formula & system & method & remark & result \\
\hline
a free-standing (010) film of 6 cation layers cut from polar orthorhombic (Pca21) HfO2 & polar axis c, 2×1 cell, bare, doped with 2 N for O and 1 O vacancy per 53 Å² cell, dopants in the second cation layer at the face with the higher vacuum level before doping & r²SCAN on r²SCAN+rVV10 geometries & not checked against measurements & energy to dissolve nitrogen, consuming NH$_{3}$ and producing H$_{2}$O 2.673 eV per N; vacuum-level shift on doping at the face where the level was initially higher minus that at the face where it was initially lower -0.35 eV \\
free-standing ZrO$_{2}$ slab (parent phase: polar orthorhombic Pca21, orientation: (100), cation layers: 6) & polar axis c, 1×2 cell, bare, doped with 1 N for O and 1 F for O per 51 Å² cell, dopants in the outermost cation layer & r²SCAN on r²SCAN+rVV10 geometries & not checked against measurements & solution energy of N taking up HF and NH$_{3}$ and giving off H$_{2}$O 1.111 eV per N; doping-induced change in the vacuum level difference (dopant-side surface minus opposite surface) -0.41 eV \\